Calculated properties

gas-phase ion-pair formation e⁻ + SbCl2(SMe) → SbCl2⁻ + SMe⁺ (rearranged) + e⁻ | B2GP-PLYP-D3(BJ)//ωB97X-D3(BJ) (remark: not checked against measurements; a ground state's spin is unsure) | thermochemical threshold energy at 0 K: 8.62 eV
the gas-phase ion-pair formation e⁻ + MnCp(CO)(OH2) → MnCp(OH2)⁻ (as loosely held pieces) + CO⁺ + e⁻ | B2GP-PLYP-D3(BJ)//ωB97X-D3(BJ) (remark: not checked against measurements; a ground state's spin is unsure; spin-contaminated) | thermochemical threshold energy at 0 K: 13.58 eV